Simulation summary

Ca2AsBr (space group I4_1/amd), ion: Ca, by: vacancy, directions: 3 by PBEsol (on a learned potential's structures, which DFT didn't relax again where its forces were small, with any size correction from that potential's own relaxations) -> E$_m$ (Ca vacancy, 3D) 1.51 eV